DFT results

crystal & symmetry & system & method & result \\
\hline
Lu2Ru2O7 & Fd-3m & Ru 3d5/2 core level & DFT-HSE06 & E$_B$ measured from E$_{VBM}$ 279.66 eV \\
monoclinic SiO$_2$ & #9 & O 1s core level & DFT-HSE06 & E$_B$ measured from E$_{VBM}$ 528.04 eV \\
monoclinic Cu$_2$Ga$_2$SeS$_3$ & #5 & Cu 2p core level, reference: copper, in space group 225 & DFT-r2SCAN & E$_B$ measured from E$_{VBM}$ 932.38 eV; core-level binding energy shift -0.32 eV; initial-state term of the binding energy shift ΔE$_B$ -1.36 eV; final-state contribution to the CLS 1.05 eV \\
monoclinic Nd(HF)(BF$_4$)$_2$F & #11 & F 1s core level & DFT-HSE06 & E$_B$ measured from E$_{VBM}$ 680.66 eV \\
2H-WSe$_2$ & - & Se 3d core level, reference: 2H-NbSe2, in space group 194 & DFT-r2SCAN & E$_B$ measured from E$_{VBM}$ 54.19 eV; core-level binding energy shift 1.09 eV; initial-state term of the binding energy shift ΔE$_B$ 0.65 eV; final-state contribution to the CLS 0.44 eV \\
marcasite-type RuAs$_2$ & #58 & Ru 3d5/2 core level & DFT-HSE06 & E$_B$ measured from E$_{VBM}$ 277.85 eV \\
rhombohedral ZnAlAsS & #160 & Al 2p3/2 core level & DFT-HSE06 & E$_B$ measured from E$_{VBM}$ 72.59 eV \\
monoclinic BeP$_2$ & #15 & Be 1s core level & DFT-HSE06 & E$_B$ measured from E$_{VBM}$ 110.90 eV \\
TiSn2O4 & P42/mbc & Sn 3d5/2 core level & DFT-HSE06 & E$_B$ measured from E$_{VBM}$ 482.54 eV \\
rhombohedral NiMnF$_6$ & #148 & Mn 2p3/2 core level & DFT-HSE06 & E$_B$ measured from E$_{VBM}$ 640.27 eV \\
1T-ZrSe$_2$ & - & Se 3d5/2 core level & DFT-HSE06 & E$_B$ measured from E$_{VBM}$ 52.47 eV \\
rhombohedral Ba$_6$Ni$_5$O$_{15}$ & #155 & Ba 3d5/2 core level & DFT-HSE06 & E$_B$ measured from E$_{VBM}$ 773.39 eV \\